Calculated properties

| Formula | Symmetry | System | Method | Remark | Static k value | experiment |
|---|---|---|---|---|---|---|
| RbLiGeF6 | P312 | on the lattice of CsLiGeF6 | DFT (PBEsol) | - | 6.6 | - |
| ScInCO | P63mc | - | DFT (PBEsol) | doubtful | 27.6 | - |
| K2CaMgF6 | Fm-3m | on the lattice of Rb2CaMgF6 | r2SCAN meta-GGA | doubtful: two programs disagree under PBEsol | 12.4 | - |
| Ti2Pt2GeSi | R3m | - | r2SCAN meta-GGA | - | 22.0 | - |
| Cs2MgI3Br | Immm | - | DFT (PBEsol) | - | 8.4 | - |
| RbAsS2 | Cc | +2% biaxial strain in the (010) plane, other dimensions held | DFT (PBEsol) | - | 8.2 | - |
| Fr2AgSbBr2Cl4 | I4/mmm | - | r2SCAN meta-GGA | - | 12.5 | - |
| RbCdYBr5Cl | P1 | +1% uniaxial strain along [001] | DFT (PBEsol) | - | 7.4 | - |
| SiN2 | Pa-3 | - | N12 | - | 11.1 | - |
| K2SeCl4 | I4/mmm | - | DFT (PBEsol) | - | 7.1 | - |
| AlN | Fm-3m | -3.6% biaxial strain in the (001) plane | AM05 | - | 19.9 | unstrained AlN (phase not stated): static permittivity = 8.5 (ceramic, liquid-phase sintered) |
| ZnAlBO4 | I-4 | at 8 GPa | DFT (PBEsol) | - | 6.8 | - |